crystal	symmetry	theory	E<sub>hull</sub> [meV per atom]	cohesive energy [eV/atom]	D<sub>calc</sub> [g/cm^3]	formation energy with SOC [eV/atom]
SrSnSe2	R-3m	r²SCAN+rVV10	75	4.06	5.20	-1.351